Simulation summary

compound	symmetry	method	ΔE_f [eV/atom]
VMoN2	No. 187	PET-MAD-S 1.6 (machine-learned potential)	-0.79